Relaxed structures from a DFT study of interstitial O near the interface of amorphous SiO2 on amorphous InGaZnO4

They can include metastable forms and reference structures, such as a clean host or a free molecule. Learned potentials proposed many of the starting structures, and made any amorphous part.

A periodic cell (Ga20In20O151Si35Zn20), relaxed in r2SCAN:
246
Lattice="11 0 0 0 11 0 0 0 26.3236" pbc="T T T"
Si 9.36 10.118 0.086
O 4.791 10.302 0.071
O 7.671 9.992 0.203
O 9.811 0.59 0.406
O 6.751 1.904 0.413
O 1.594 7.488 0.531
Zn 8.865 2.171 0.625
O 4.675 3.77 0.583
Zn 0.512 5.781 0.56
O 2.175 2.529 0.733
Ga 6.313 0.17 0.752
O 2.143 10.45 0.816
In 5.46 5.809 0.946
O 9.615 6.031 0.964
O 10.085 9.077 1.127
O 6.736 7.452 1.153
In 8.758 7.601 1.871
Ga 0.942 8.773 1.896
Zn 3.007 3.912 1.977
In 1.901 1.038 2.208
O 9.066 3.263 2.184
O 1.075 4.77 2.216
O 6.048 10.799 2.506
O 4.313 5.436 2.678
Zn 4.564 9.43 2.697
Ga 10.688 3.661 2.896
O 2.655 8.493 2.869
O 10.91 7.545 3.109
O 0.74 10.34 3.092
O 6.016 2.855 3.176
O 0.496 2.093 3.397
O 3.187 2.584 3.447
O 3.484 10.954 3.352
Zn 7.886 2.575 3.516
O 8.211 8.622 3.587
Zn 3.617 7.01 3.724
Ga 5.539 4.511 3.788
O 7.043 5.59 3.888
Zn 0.753 5.967 3.896
Zn 7.415 10.337 3.896
In 5.036 1.216 4.001
O 8.591 0.873 4.183
O 5.119 8.222 4.191
Ga 2.184 9.887 4.215
O 10.295 4.611 4.51
Zn 6.823 7.44 4.549
In 10.664 0.61 4.657
In 9.917 8.265 4.846
O 2.381 6.166 4.941
Ga 2.591 2.264 5.169
O 6.112 10.879 5.281
O 1.822 0.61 5.399
O 4.791 4.63 5.465
In 8.303 5.051 5.519
O 7.322 3.147 5.586
O 2.77 8.987 5.705
O 0.063 9.757 5.665
O 8.384 7.167 5.843
O 4.309 1.96 5.933
Zn 4.982 9.265 5.975
Zn 10.858 3.689 6.242
O 0.131 7.008 6.157
In 7.941 1.185 6.324
O 10.138 1.873 6.289
O 1.877 3.589 6.288
Ga 3.173 5.008 6.285
Ga 1.879 7.542 6.482
O 8.543 10.128 6.455
Ga 5.644 3.461 6.715
O 6.098 7.965 7.06
In 2.037 10.489 7.228
O 9.483 4.813 7.288
Ga 7.714 8.725 7.341
O 2.962 6.388 7.449
Zn 10.212 9.733 7.505
O 6.2 1.758 7.621
O 6.67 4.854 7.636
O 4.221 10.162 7.591
Ga 4.541 0.973 7.673
Ga 10.128 6.59 7.672
O 4.045 3.907 7.909
O 2.773 1.276 8.198
O 1.562 8.604 8.176
Zn 10.435 1.647 8.288
O 9.245 8.12 8.284
Ga 2.418 3.045 8.436
Zn 5.766 6.617 8.43
O 0.336 10.969 8.408
O 8.532 2.074 8.454
Ga 7.963 3.9 8.62
O 7.261 10.181 8.696
O 0.583 3.216 8.774
O 0.4 6.092 8.917
Ga 6.898 1.224 9.449
In 2.323 6.938 9.415
O 4.364 7.621 9.524
O 5.036 0.697 9.741
In 4.666 9.615 9.701
Zn 4.875 4.022 9.831
Ga 10.791 4.569 9.757
O 6.817 9.222 9.76
O 6.657 3.183 9.901
O 8.947 4.853 9.912
Zn 0.974 9.632 9.962
O 3.145 3.034 10.241
O 6.325 6.15 10.405
O 3.534 5.528 10.587
O 2.823 10.129 10.75
O 10.383 10.356 10.803
O 7.754 0.67 11.038
In 3.168 1.133 10.98
In 8.514 9.533 10.973
O 1.423 7.989 11.098
Ga 7.964 5.854 11.192
Ga 4.795 6.718 11.336
O 9.809 2.585 11.377
O 0.575 4.948 11.385
Zn 2.417 4.254 11.555
O 9.003 7.316 11.628
Ga 10.592 0.94 11.767
In 7.754 2.712 11.773
O 1.291 1.627 11.956
O 4.762 8.479 12.064
O 5.719 2.531 12.359
In 0.195 6.892 12.369
O 7.611 4.681 12.566
Zn 10.602 3.834 12.666
In 2.713 8.937 12.745
O 7.594 9.412 12.836
O 3.617 1.111 13.057
O 4.592 5.71 13.092
O 9.934 0.071 13.328
O 2.208 6.861 13.413
Zn 7.902 0.26 13.451
Si 5.125 1.532 13.533
O 2.476 4.162 13.485
Ga 5.771 9.184 13.535
O 5.939 0.119 13.611
Zn 8.532 7.864 13.595
O 10.42 8.412 13.648
O 10.223 5.519 13.653
O 1.375 10.19 13.747
In 5.979 4.204 13.91
Si 3.14 5.617 13.914
In 1.906 2.006 13.989
O 8.221 2.122 13.957
Si 10.83 9.916 14.099
O 10.86 2.669 14.167
O 6.633 7.732 14.417
O 4.085 9.221 14.518
O 5.129 2.507 14.796
Si 9.443 2.539 14.963
Si 9.754 5.449 15.201
O 8.658 6.655 15.424
O 9.073 4.024 15.521
O 3.443 5.651 15.503
O 6.38 5.276 15.554
Si 6.997 6.72 15.642
O 10.341 10.048 15.651
O 2.144 2.035 15.961
O 0.037 5.664 16.14
Si 4.061 9.699 16.085
O 9.669 1.545 16.209
O 5.384 10.606 16.274
O 2.746 10.525 16.506
O 7.894 10.717 16.54
Si 9.489 10.997 16.642
Si 3.603 5.112 17.028
Si 2.494 1.019 17.133
O 4.421 3.744 17.073
O 6.65 7.39 17.066
O 4.226 8.466 17.104
Si 6.51 0.181 17.261
O 6.339 1.786 17.401
O 2.101 4.93 17.631
Si 0.586 5.49 17.639
Si 4.989 2.527 17.942
Si 5.255 7.502 17.89
O 3.814 1.416 18.004
O 4.446 6.115 17.989
O 1.29 0.982 18.208
O 9.982 10.746 18.152
O 0.567 6.98 18.284
O 10.603 4.524 18.495
O 6.42 10.549 18.751
Si 10.949 0.708 19.03
O 10.081 2.05 19.297
O 5.726 8.079 19.339
O 5.373 3.085 19.423
O 2.598 8.083 19.616
Si 1.146 7.368 19.727
Si 10.357 3.559 19.771
Si 5.843 9.606 19.917
O 0.327 0.023 20.435
O 3.139 4.026 20.43
O 4.317 9.955 20.351
O 0.155 8.392 20.493
O 1.322 6.018 20.586
O 0.676 3.499 20.696
Si 4.719 3.848 20.669
O 9.13 4.103 20.703
O 5.295 5.354 20.871
Si 3.325 8.8 20.882
Si 1.789 4.57 21.102
Si 0.613 9.718 21.321
O 6.704 9.764 21.267
O 2.171 9.541 21.736
O 4.059 7.639 21.758
O 4.964 3.008 22.029
Si 5.04 6.395 22.08
Si 8.837 3.956 22.287
O 6.501 6.96 22.43
O 7.545 3.031 22.544
O 1.955 4.714 22.698
O 10.818 9.846 22.698
O 8.914 8.044 22.836
Si 6.745 10.363 22.79
O 6.064 0.829 22.88
Si 6.11 2.428 23.004
O 10.172 3.404 23.01
O 8.565 5.406 23.028
O 8.328 10.616 23.083
Si 7.878 6.882 23.227
O 4.411 5.55 23.342
Si 9.432 9.489 23.394
Si 2.957 5.056 23.905
O 6.106 9.363 23.865
O 5.783 2.883 24.528
Si 10.601 3.424 24.578
O 2.413 6.346 24.741
O 0.773 2.336 24.813
O 3 3.696 24.799
O 7.615 6.927 24.836
O 9.701 9.444 24.976
O 3.035 0.93 25.139
O 2.876 9.087 25.087
O 10.955 4.915 25.157
O 9.169 3.168 25.337
Si 2.276 2.369 25.437
In 8.741 5.262 25.627
Si 2.798 7.578 25.726
In 6.238 8.459 25.669
Si 3.193 10.479 25.905
Si 5.971 3.218 26.098
O 4.351 7.293 26.221
O 6.911 4.552 26.309

A periodic cell (Ga20In20O151Si35Zn20, charge -2), relaxed in r2SCAN:
246
Lattice="11 0 0 0 11 0 0 0 26.3236" pbc="T T T"
Si 9.361 10.049 0.115
O 7.691 9.972 0.242
O 9.856 0.524 0.364
O 6.836 1.919 0.461
O 4.701 3.726 0.596
Zn 0.486 5.809 0.627
O 1.535 7.561 0.57
Zn 8.96 2.124 0.691
Ga 6.359 0.185 0.77
O 2.162 2.578 0.801
In 5.399 5.796 0.922
O 9.586 6.011 1.017
O 6.744 7.374 1.069
O 2.972 10.61 1.102
O 9.993 8.984 1.181
In 8.65 7.496 2.013
Zn 2.926 3.981 2.095
Ga 0.747 8.656 2.079
O 9.079 3.237 2.237
In 2.013 1.058 2.308
O 1.05 4.827 2.267
O 5.881 10.812 2.476
O 4.284 5.446 2.676
Zn 4.266 9.538 2.71
Ga 10.703 3.679 2.938
O 0.719 10.421 2.911
O 2.422 8.464 3.027
O 5.992 2.886 3.186
O 10.706 7.496 3.207
O 0.521 2.115 3.418
O 3.185 2.604 3.494
Zn 7.856 2.543 3.56
O 8.015 8.513 3.682
O 3.377 10.957 3.714
Ga 5.536 4.55 3.804
Zn 3.6 7.046 3.767
Zn 7.303 10.279 3.862
O 7 5.665 3.972
O 8.536 0.799 4.112
In 5.009 1.261 4.068
Zn 0.634 6.027 4.141
O 5.054 8.286 4.133
Ga 1.931 9.873 4.361
In 10.592 0.655 4.623
O 10.309 4.552 4.575
Zn 6.717 7.429 4.909
O 2.382 6.157 4.95
In 9.725 8.338 4.959
Ga 2.553 2.272 5.223
O 6.143 10.948 5.308
O 0.208 9.736 5.408
O 4.761 4.649 5.476
In 8.332 4.937 5.516
O 1.664 0.72 5.55
O 7.318 3.105 5.566
O 2.792 9.032 5.792
Zn 4.913 9.339 5.912
O 4.247 1.958 5.979
O 8.569 6.916 6.005
O 0.151 7.08 6.125
O 8.686 9.821 6.192
O 10.004 1.827 6.291
O 1.851 3.618 6.319
Ga 3.142 5.037 6.321
In 7.871 1.056 6.376
Zn 10.843 3.623 6.357
Ga 1.864 7.606 6.528
Ga 5.644 3.57 6.753
O 6.224 8.058 6.838
In 2.12 10.564 7.304
O 9.509 4.765 7.366
Zn 10.259 9.77 7.433
O 2.91 6.426 7.465
Ga 9.963 6.673 7.548
O 6.149 1.989 7.64
O 6.679 4.962 7.638
O 4.299 10.222 7.604
Ga 4.6 1.035 7.737
Ga 7.607 9.073 7.653
O 4.009 3.997 7.932
O 1.546 8.687 8.197
O 7.581 10.891 8.176
O 2.832 1.308 8.343
Zn 10.387 1.676 8.322
O 9.275 8.274 8.34
O 0.328 0.027 8.358
Ga 2.439 3.092 8.491
Zn 5.916 6.835 8.461
O 8.595 2.268 8.562
Ga 7.962 4.002 8.63
O 0.602 3.264 8.776
O 0.308 6.225 8.841
Ga 7.026 1.274 9.368
In 2.272 6.982 9.406
O 4.346 7.627 9.484
O 6.839 8.718 9.465
Ga 10.757 4.683 9.641
In 4.852 9.591 9.694
O 5.146 0.672 9.754
Zn 4.913 4.119 9.837
O 6.661 3.231 9.919
O 8.927 4.904 9.959
Zn 0.955 9.648 9.95
O 3.211 3.066 10.287
O 6.231 6.005 10.445
O 3.414 5.595 10.603
In 8.431 9.394 10.638
O 2.874 10.101 10.703
O 10.315 10.289 10.746
In 3.209 1.111 10.901
O 7.778 0.64 11.014
O 1.391 8.015 11.111
Ga 7.909 5.843 11.22
O 0.538 4.958 11.313
Ga 4.734 6.718 11.299
O 9.798 2.538 11.377
Zn 2.369 4.257 11.536
O 9.006 7.269 11.606
Ga 10.551 0.874 11.696
In 7.75 2.739 11.725
O 1.28 1.527 11.882
O 4.74 8.456 12.042
In 0.163 6.871 12.337
O 5.732 2.522 12.363
Zn 10.61 3.808 12.6
O 7.613 4.678 12.613
O 7.512 9.36 12.568
In 2.696 8.94 12.684
O 3.627 1.093 13.018
Zn 7.894 0.23 13.101
O 4.555 5.683 13.084
O 9.927 0.032 13.294
O 2.181 6.851 13.406
Si 5.133 1.508 13.516
O 2.428 4.139 13.468
Zn 8.515 7.947 13.469
Ga 5.78 9.186 13.461
O 5.958 0.098 13.579
O 10.264 5.473 13.646
O 10.403 8.383 13.652
O 1.37 10.169 13.748
In 1.876 1.928 13.914
O 8.209 2.054 13.89
In 5.954 4.185 13.888
Si 3.1 5.593 13.89
O 10.854 2.633 14.119
Si 10.817 9.894 14.073
O 6.728 7.825 14.425
O 4.095 9.207 14.479
O 5.123 2.475 14.791
Si 9.421 2.485 14.884
Si 9.75 5.393 15.173
O 8.679 6.601 15.436
O 9.045 3.969 15.459
O 6.325 5.336 15.493
O 3.396 5.619 15.489
Si 7.035 6.736 15.607
O 10.347 10.03 15.636
O 2.123 1.974 15.904
Si 4.072 9.683 16.037
O 9.654 1.526 16.167
O 0.018 5.571 16.156
O 5.37 10.621 16.241
O 2.748 10.481 16.492
O 7.892 10.687 16.538
Si 9.482 10.984 16.605
Si 3.6 5.095 17.005
Si 2.488 0.983 17.087
O 4.441 3.74 17.069
O 6.679 7.373 17.053
O 4.258 8.455 17.063
Si 6.508 0.173 17.221
O 6.342 1.777 17.394
O 2.111 4.881 17.644
Si 0.591 5.437 17.641
Si 4.983 2.504 17.924
Si 5.274 7.484 17.851
O 3.803 1.402 17.962
O 4.44 6.111 17.959
O 9.977 10.739 18.124
O 1.303 0.941 18.193
O 0.594 6.939 18.271
O 10.619 4.499 18.548
O 6.404 10.536 18.71
Si 10.961 0.665 19.012
O 10.125 2.017 19.322
O 5.729 8.059 19.311
O 5.346 3.033 19.427
O 2.627 8.086 19.587
Si 1.194 7.331 19.703
Si 10.366 3.524 19.811
Si 5.869 9.585 19.881
O 4.356 9.942 20.359
O 0.323 10.952 20.412
O 3.118 3.879 20.515
O 1.426 5.98 20.545
O 0.195 8.324 20.501
Si 4.71 3.769 20.698
O 9.114 4.027 20.732
O 0.653 3.502 20.777
O 5.224 5.299 20.872
Si 3.357 8.785 20.863
Si 1.804 4.543 21.149
O 6.778 9.755 21.197
Si 0.634 9.665 21.319
O 4.084 7.623 21.737
O 2.201 9.521 21.717
O 5.021 2.947 22.053
Si 5.047 6.366 22.073
Si 8.851 3.913 22.328
O 6.541 6.877 22.347
O 7.582 2.965 22.612
O 1.96 4.781 22.736
O 10.867 9.777 22.713
Si 6.818 10.299 22.741
O 8.947 8.002 22.808
O 6.105 0.749 22.885
Si 6.144 2.35 23.046
O 8.579 5.376 23.015
O 8.396 10.581 23.045
O 10.191 3.394 23.062
Si 7.889 6.853 23.199
O 4.416 5.583 23.373
Si 9.468 9.433 23.402
O 6.242 9.2 23.744
Si 2.941 5.16 23.956
O 5.787 2.781 24.565
Si 10.627 3.462 24.631
O 2.413 6.495 24.731
O 7.622 6.907 24.799
O 0.816 2.395 24.855
O 2.98 3.825 24.885
O 9.695 9.373 24.991
O 3.065 1.029 25.171
O 10.964 4.97 25.175
O 2.848 9.229 25.203
O 9.22 3.183 25.417
Si 2.304 2.457 25.514
In 8.733 5.28 25.668
In 6.285 8.476 25.651
Si 2.76 7.693 25.793
Si 3.454 10.601 25.899
O 5.095 10.407 25.968
Si 6.006 3.191 26.125
O 6.89 4.564 26.252
O 4.304 7.376 26.286

A periodic cell (Ga20In20O151Si35Zn20, charge +2), relaxed in r2SCAN:
246
Lattice="11 0 0 0 11 0 0 0 26.3236" pbc="T T T"
Si 9.357 10.087 0.106
O 7.662 9.91 0.232
O 4.708 10.199 0.188
O 6.714 1.826 0.383
O 9.79 0.539 0.529
Zn 0.46 5.703 0.537
O 1.566 7.391 0.512
Zn 8.819 2.119 0.563
O 4.649 3.686 0.579
Ga 6.291 0.095 0.745
O 2.125 2.452 0.723
O 2.035 10.354 0.838
In 5.397 5.728 0.893
O 9.551 5.966 0.914
O 10.085 9.008 1.118
O 6.588 7.437 1.163
In 8.639 7.577 1.664
Ga 0.945 8.685 1.84
Zn 2.984 3.812 1.953
O 9.025 3.201 2.143
In 1.829 0.974 2.199
O 1.038 4.651 2.182
O 6.042 10.75 2.518
Zn 4.551 9.368 2.556
O 4.285 5.363 2.665
O 2.72 8.419 2.793
Ga 10.652 3.55 2.853
O 0.024 7.405 3.044
O 5.97 2.745 3.17
O 0.684 10.156 3.198
O 3.468 10.904 3.307
O 0.415 1.968 3.398
Zn 7.84 2.467 3.42
O 3.095 2.502 3.452
O 8.209 8.546 3.451
Zn 3.637 6.949 3.714
Ga 5.492 4.406 3.757
O 7 5.495 3.803
Zn 0.819 5.814 3.836
Zn 7.443 10.268 3.815
In 5.021 1.115 4.026
Ga 2.253 9.779 4.129
O 8.539 0.825 4.215
O 5.09 8.243 4.21
Zn 6.772 7.369 4.258
O 10.289 4.501 4.481
In 10.599 0.485 4.676
In 9.966 8.113 4.652
O 2.407 6.063 4.934
Ga 2.489 2.122 5.157
O 6.26 10.834 5.334
O 1.672 0.463 5.426
O 4.752 4.496 5.439
In 8.323 4.974 5.374
O 7.276 3.146 5.582
O 8.316 7.121 5.663
O 2.6 8.934 5.684
O 10.111 9.756 5.826
O 4.181 1.744 5.887
Zn 5.127 9.243 6.012
O 0.119 6.91 6.074
Zn 10.806 3.529 6.214
In 7.895 1.214 6.316
O 10.058 1.741 6.325
O 1.818 3.478 6.308
Ga 3.161 4.891 6.311
Ga 1.895 7.394 6.411
Ga 5.674 3.512 6.75
O 6.091 7.901 7.116
O 9.429 4.699 7.193
Ga 7.85 8.152 7.18
In 2.065 10.401 7.264
O 3.036 6.344 7.43
O 8.107 10.136 7.521
Ga 4.487 0.948 7.637
O 6.114 1.81 7.601
Ga 10.297 6.307 7.643
O 4.221 10.109 7.573
O 6.628 4.909 7.655
Zn 10.444 9.285 7.712
O 3.988 3.824 7.866
O 1.407 8.459 8.048
O 2.74 1.201 8.238
O 9.306 7.764 8.223
Zn 10.342 1.472 8.323
O 8.464 2.124 8.439
Ga 2.328 2.968 8.423
O 0.331 10.822 8.426
Zn 5.65 6.595 8.472
O 7.061 10.391 8.502
Ga 7.975 3.98 8.594
O 0.498 3.024 8.835
O 0.554 5.774 8.842
In 2.289 6.916 9.393
Ga 6.812 1.459 9.453
O 4.303 7.681 9.536
O 7.049 9.329 9.474
O 5.032 0.7 9.738
Zn 4.804 4.053 9.807
In 4.682 9.639 9.763
O 6.62 3.318 9.904
Ga 10.773 4.378 9.874
O 8.972 4.938 9.859
Zn 0.957 9.762 10.115
O 3.09 3.062 10.212
O 6.351 6.319 10.406
O 3.577 5.548 10.57
O 2.815 10.181 10.785
O 10.364 10.565 10.841
O 7.706 0.789 10.936
In 3.158 1.189 11.016
O 1.377 8.032 11.021
In 8.484 9.777 11.072
Ga 7.981 5.929 11.166
O 9.824 2.733 11.39
O 0.573 5.008 11.415
Ga 4.805 6.772 11.358
Zn 2.414 4.303 11.55
O 8.992 7.409 11.622
In 7.758 2.743 11.84
Ga 10.61 1.096 11.878
O 1.313 1.754 12.009
O 4.801 8.589 12.02
O 5.713 2.574 12.341
In 0.163 6.982 12.351
O 7.605 4.743 12.532
Zn 10.604 3.966 12.755
In 2.728 9 12.774
O 7.614 9.543 12.911
O 3.622 1.154 13.076
O 4.591 5.807 13.086
O 9.911 0.162 13.379
O 2.211 6.941 13.372
Si 5.127 1.601 13.54
O 2.486 4.245 13.478
Zn 8.525 7.914 13.579
O 10.409 8.5 13.636
Ga 5.772 9.26 13.553
O 5.947 0.198 13.674
O 10.197 5.643 13.675
O 1.365 10.261 13.707
Zn 7.905 0.286 13.866
In 5.98 4.291 13.903
Si 3.139 5.702 13.913
In 1.948 2.123 14.038
O 8.227 2.207 14.008
Si 10.833 9.991 14.11
O 10.861 2.736 14.18
O 6.624 7.768 14.36
O 4.083 9.257 14.513
O 5.109 2.607 14.775
Si 9.46 2.637 15.012
Si 9.75 5.565 15.236
O 8.644 6.76 15.449
O 9.092 4.125 15.547
O 6.392 5.342 15.549
O 3.441 5.717 15.495
Si 6.979 6.799 15.631
O 10.366 10.121 15.668
O 2.108 2.122 16.007
O 0.046 5.776 16.147
Si 4.037 9.739 16.091
O 9.687 1.621 16.237
O 5.39 10.599 16.281
O 7.893 10.811 16.433
O 2.737 10.607 16.457
Si 9.499 0.067 16.652
Si 3.593 5.15 17.021
O 6.588 7.503 17.019
O 4.411 3.78 17.054
O 4.147 8.507 17.115
Si 2.47 1.072 17.151
Si 6.511 0.209 17.252
O 6.315 1.809 17.379
O 2.09 4.963 17.612
Si 0.586 5.549 17.648
Si 4.977 2.568 17.935
Si 5.211 7.556 17.881
O 3.797 1.459 18.013
O 4.441 6.149 17.976
O 1.258 0.978 18.21
O 9.923 10.792 18.17
O 0.593 7.022 18.317
O 10.581 4.575 18.47
O 6.473 10.559 18.735
Si 10.914 0.744 19.047
O 10.05 2.095 19.277
O 5.71 8.109 19.325
O 5.389 3.136 19.401
Si 10.334 3.605 19.743
O 2.625 8.11 19.653
Si 1.172 7.397 19.763
Si 5.864 9.628 19.909
O 3.134 4.038 20.378
O 4.346 9.996 20.359
O 0.284 0.061 20.452
O 0.178 8.422 20.519
O 0.663 3.521 20.645
Si 4.711 3.885 20.646
O 1.342 6.043 20.62
O 9.119 4.157 20.693
O 5.263 5.396 20.873
Si 3.344 8.854 20.908
Si 1.788 4.566 21.072
O 6.727 9.744 21.265
Si 0.617 9.76 21.334
O 2.184 9.617 21.737
O 4.07 7.695 21.806
O 4.947 3.034 22.003
Si 5.016 6.415 22.101
Si 8.828 3.96 22.27
O 7.526 3.051 22.522
O 6.485 6.951 22.484
O 1.952 4.622 22.674
O 10.814 9.864 22.711
O 6.054 0.834 22.811
Si 6.732 10.368 22.778
O 8.908 8.043 22.874
Si 6.092 2.429 22.959
O 10.162 3.376 22.972
O 8.564 5.393 23.08
O 8.307 10.612 23.113
O 4.379 5.541 23.346
Si 7.873 6.879 23.255
Si 9.431 9.5 23.402
Si 2.933 4.99 23.882
O 6.051 9.416 23.882
O 5.755 2.841 24.499
Si 10.584 3.342 24.538
O 2.34 6.271 24.705
O 0.752 2.251 24.783
O 2.975 3.633 24.797
O 7.604 6.92 24.872
O 9.717 9.473 24.986
O 2.824 9.021 25.099
O 3.006 0.847 25.181
O 10.925 4.82 25.158
O 9.137 3.071 25.274
Si 2.246 2.302 25.423
In 8.712 5.17 25.554
In 6.154 8.401 25.616
Si 2.747 7.49 25.685
Si 3.122 10.397 25.938
Si 5.94 3.149 26.068
O 4.307 7.2 26.15
O 6.882 4.485 26.291

A periodic cell (Ga20In20O151Si35Zn20, charge +1, net moment 1 μB), relaxed in r2SCAN:
246
Lattice="11 0 0 0 11 0 0 0 26.3236" pbc="T T T"
Si 9.3 10.088 0.104
O 7.606 9.972 0.172
O 4.655 10.269 0.266
O 6.704 1.891 0.38
O 9.746 0.551 0.481
O 1.526 7.461 0.528
Zn 8.809 2.147 0.59
O 4.631 3.751 0.572
Zn 0.453 5.772 0.562
Ga 6.271 0.162 0.735
O 2.118 2.526 0.745
O 1.952 10.417 0.818
In 5.415 5.793 0.931
O 9.554 6.008 1.022
O 6.681 7.449 1.163
O 9.988 9.04 1.17
Ga 0.853 8.767 1.878
Zn 3.004 3.881 1.968
In 8.665 7.563 1.96
In 1.8 1.031 2.193
O 9.034 3.214 2.182
O 1.048 4.757 2.217
Zn 4.606 9.461 2.549
O 6.104 10.881 2.516
O 4.293 5.409 2.674
O 2.567 8.472 2.816
Ga 10.654 3.654 2.874
O 10.831 7.537 3.135
O 5.997 2.891 3.172
O 0.666 10.297 3.197
O 3.459 10.953 3.217
O 0.432 2.076 3.403
Zn 7.843 2.5 3.466
O 3.14 2.557 3.452
Zn 3.59 7.015 3.622
O 8.128 8.605 3.711
Ga 5.569 4.558 3.79
Zn 0.751 5.977 3.848
In 4.974 1.242 3.942
O 7.032 5.7 3.878
Zn 7.338 10.347 3.993
O 5.044 8.254 4.064
Ga 2.243 9.865 4.114
O 8.535 0.883 4.386
O 10.283 4.625 4.484
In 10.672 0.602 4.71
Zn 6.701 7.466 4.726
O 2.372 6.208 4.915
In 9.886 8.25 4.877
Ga 2.566 2.254 5.184
O 5.92 10.854 5.238
O 1.814 0.581 5.407
In 8.356 5.108 5.43
O 7.281 3.305 5.539
O 4.789 4.695 5.456
O 2.688 9.042 5.679
O 4.313 2.016 5.919
Zn 4.903 9.275 5.875
O 10.606 9.853 5.896
O 8.43 7.133 6.017
O 0.161 7.004 6.119
O 1.875 3.634 6.226
Zn 10.911 3.765 6.23
Ga 3.14 5.02 6.225
O 10.278 1.942 6.333
In 8.143 1.612 6.398
Ga 1.909 7.541 6.428
O 7.906 9.803 6.627
Ga 5.609 3.537 6.726
O 5.984 7.776 6.781
O 9.483 4.803 7.259
In 2.075 10.528 7.266
O 3.11 6.458 7.396
O 8.359 10.724 7.477
Ga 4.596 0.952 7.575
O 6.234 1.824 7.579
Ga 10.176 6.527 7.626
O 4.243 10.138 7.561
O 6.595 4.922 7.665
Ga 7.556 8.194 7.693
Zn 10.464 9.468 7.824
O 4.038 4.012 7.921
Zn 5.161 6.497 8.022
O 1.471 8.591 8.082
O 2.852 1.324 8.165
Zn 10.506 1.678 8.363
O 8.606 2.283 8.44
O 9.314 8.004 8.374
O 0.417 10.994 8.513
Ga 2.519 3.07 8.551
Ga 7.969 4.067 8.633
O 0.678 3.215 8.846
O 0.503 6.024 8.818
O 6.955 8.996 9.315
Ga 6.842 1.465 9.402
In 2.286 7.024 9.425
O 4.363 7.61 9.477
O 5.108 0.668 9.642
In 4.88 9.568 9.645
Ga 10.826 4.583 9.758
O 6.709 3.271 9.929
Zn 4.974 4.21 9.945
O 8.993 4.946 9.908
Zn 1.038 9.786 10.158
O 3.294 3.05 10.31
O 3.422 5.611 10.606
O 6.221 5.922 10.563
O 2.942 10.113 10.713
O 7.744 0.637 10.762
In 8.378 9.533 10.767
O 10.312 10.328 10.825
In 3.282 1.115 10.996
O 1.397 8.041 11.108
Ga 7.927 5.794 11.256
O 9.816 2.53 11.391
O 0.564 4.952 11.394
Ga 4.766 6.709 11.362
Zn 2.408 4.256 11.562
O 8.964 7.268 11.631
Ga 10.606 0.896 11.803
In 7.781 2.587 11.824
O 1.335 1.54 11.923
O 4.792 8.476 12.04
O 5.747 2.419 12.307
In 0.181 6.894 12.379
O 7.691 4.566 12.614
Zn 10.55 3.845 12.667
O 7.575 9.448 12.697
In 2.75 8.913 12.769
O 3.655 1.063 13.085
O 4.579 5.681 13.1
O 9.96 0.042 13.376
O 2.213 6.844 13.395
Si 5.167 1.5 13.545
O 2.466 4.139 13.486
Zn 8.528 7.905 13.506
Ga 5.792 9.179 13.522
Zn 7.961 0.143 13.647
O 5.987 0.095 13.687
O 10.231 5.513 13.664
O 10.412 8.385 13.672
O 1.391 10.142 13.751
In 6.016 4.214 13.909
Si 3.129 5.593 13.926
In 1.918 1.989 13.97
O 8.242 2.044 13.982
O 10.869 2.639 14.13
Si 10.851 9.875 14.133
O 6.73 7.789 14.41
O 4.116 9.186 14.517
O 5.18 2.525 14.766
Si 9.473 2.508 14.967
Si 9.766 5.433 15.215
O 9.086 3.994 15.503
O 6.362 5.336 15.528
O 3.42 5.641 15.511
O 8.686 6.634 15.473
Si 7.039 6.75 15.648
O 10.356 10.01 15.683
O 2.151 2.013 15.941
O 0.066 5.622 16.136
Si 4.068 9.672 16.09
O 9.718 1.518 16.212
O 5.391 10.571 16.298
O 2.752 10.508 16.481
O 7.902 10.726 16.52
Si 9.505 10.977 16.662
O 4.418 3.723 17.049
Si 3.607 5.099 17.034
Si 2.489 0.997 17.118
O 6.653 7.429 17.056
O 4.206 8.437 17.108
Si 6.515 0.163 17.277
O 6.328 1.766 17.409
Si 0.592 5.475 17.647
O 2.114 4.929 17.659
Si 4.976 2.514 17.939
Si 5.26 7.492 17.891
O 3.801 1.401 17.997
O 4.479 6.089 17.983
O 1.274 0.949 18.18
O 9.965 10.725 18.178
O 0.547 6.966 18.286
O 10.603 4.505 18.491
O 6.438 10.529 18.769
Si 10.948 0.694 19.035
O 10.08 2.036 19.29
O 5.72 8.065 19.344
O 5.347 3.09 19.414
O 2.57 8.066 19.624
Si 1.111 7.363 19.733
Si 10.352 3.544 19.766
Si 5.83 9.589 19.929
O 4.296 9.936 20.344
O 0.339 0.027 20.442
O 3.126 4.069 20.427
O 0.126 8.398 20.492
O 1.269 6.017 20.606
O 0.668 3.483 20.695
Si 4.702 3.857 20.662
O 9.118 4.086 20.692
O 5.308 5.348 20.89
Si 3.301 8.787 20.885
Si 1.763 4.572 21.103
Si 0.593 9.715 21.329
O 6.665 9.743 21.3
O 2.149 9.522 21.75
O 4.035 7.625 21.762
O 4.93 2.998 22.014
Si 5.02 6.388 22.093
Si 8.811 3.943 22.272
O 7.518 3.019 22.527
O 6.466 6.977 22.472
O 1.925 4.695 22.703
O 10.778 9.856 22.697
Si 6.692 10.354 22.817
O 6.029 0.828 22.885
O 8.898 8.033 22.86
Si 6.079 2.427 22.986
O 10.142 3.394 23.008
O 8.534 5.392 23.011
O 8.272 10.585 23.141
Si 7.862 6.864 23.228
O 4.382 5.536 23.35
Si 9.408 9.481 23.414
Si 2.929 5.032 23.905
O 6.003 9.399 23.912
O 5.748 2.9 24.507
Si 10.558 3.414 24.575
O 0.725 2.324 24.831
O 2.963 3.666 24.8
O 2.377 6.313 24.753
O 7.602 6.907 24.844
O 9.697 9.441 24.999
O 2.822 9.068 25.125
O 2.982 0.899 25.201
O 10.898 4.906 25.172
O 9.122 3.157 25.331
Si 2.229 2.355 25.448
In 8.708 5.253 25.655
Si 2.745 7.548 25.737
In 6.218 8.411 25.653
Si 3.087 10.448 25.969
Si 5.927 3.212 26.077
O 4.302 7.277 26.233
O 6.871 4.54 26.318
